Simulation summary

Formula, Space group, Case, Functional, Result
titanium chromium nitride Ti5Cr3N8, "P4mm, no. 99", "C dopant on a N site (site 7 of 8), x_C = 12.5%", r2SCAN meta-GGA, density of states within about 0.4 eV of the Fermi level 0.411 states/eV per atom; spin polarisation near the Fermi level 13.89 %; net spin moment of the cell 7.141 μB; largest spin moment on one atom 2.427 μB
V2Ni13 intermetallic, "P-1, no. 2", "neutral vanadium vacancy, 30-atom supercell", DFT (PBEsol), density of states within about 0.4 eV of the Fermi level 1.473 states/eV per atom; spin polarisation near the Fermi level -18.21 %; net spin moment of the cell 4.79 μB; largest spin moment on one atom 0.427 μB
Ba2Al intermetallic, "I4/mmm, no. 139", -, HSE06 hybrid DFT, density of states within about 0.4 eV of the Fermi level 0.724 states/eV per atom
L12 Pt3In, "Pm-3m, no. 221", "Al dopant on a Pt site, site fraction 1/24", r²SCAN+SOC, density of states within about 0.4 eV of the Fermi level 0.511 states/eV per atom
Ca2Ni4PAs3, "C222, no. 21", "Sb dopant on an As site (4-fold site), site fraction 1/9", r²SCAN+SOC, density of states within about 0.4 eV of the Fermi level 0.560 states/eV per atom
Zr6Ru5Pd intermetallic, "Immm, no. 71", -, r²SCAN+rVV10, density of states within about 0.4 eV of the Fermi level 0.542 states/eV per atom
Rh7Pt5 intermetallic, "C2/m, no. 12", "Au dopant on a Rh site (next to 5 Pt and 7 Rh), site fraction 1/21", WC, density of states within about 0.4 eV of the Fermi level 1.553 states/eV per atom
TiZrCN, "R3m, no. 160", "Se dopant on a N site, site fraction 1/7", DFT (PBEsol), density of states within about 0.4 eV of the Fermi level 0.313 states/eV per atom
B20 NiSi, P213, "Mg substituting for Ni, 1 in 16", BEEF-vdW, density of states within about 0.4 eV of the Fermi level 0.395 states/eV per atom
zirconium cobalt germanide ZrCo6Ge6, "Immm, no. 71", "Si dopant on a Ge site (site 3 of 3), site fraction 1/12", DFT (PBEsol), density of states within about 0.4 eV of the Fermi level 0.721 states/eV per atom
ZrRh6Ge4, P-6m2, "Sn substituting for Ge (6-fold site), 12.5% Sn", optB88-vdW, density of states within about 0.4 eV of the Fermi level 0.482 states/eV per atom
Sc4Pt3Ag intermetallic, "R-3m, no. 166", "Ti dopant on a Sc site (8-fold site), site fraction 1/16", DFT (PBEsol), density of states within about 0.4 eV of the Fermi level 0.740 states/eV per atom
Ti6C2N, "P42/mnm, no. 136", -, r2SCAN meta-GGA, density of states within about 0.4 eV of the Fermi level 0.555 states/eV per atom
rhodium bismuth sulfide Rh3Bi2S2, "I213, no. 199", -, r²SCAN+D3(BJ)-ATM, density of states within about 0.4 eV of the Fermi level 0.491 states/eV per atom
Cu4Sn, P4/nbm, -, r2SCAN meta-GGA, density of states within about 0.4 eV of the Fermi level 0.284 states/eV per atom
Cu6As2PS7, "Cc, no. 9", intermediate pair, WC, density of states within about 0.4 eV of the Fermi level 0.333 states/eV per atom